Calculated properties

CaAu2Cd (#225)
functional: DFT-r2SCAN
lattice constant a: 6.966 Å
density: 10.74 g/cm³
mean distance to the nearest neighbour: 3.016 Å
shortest distance between two atoms: 3.016 Å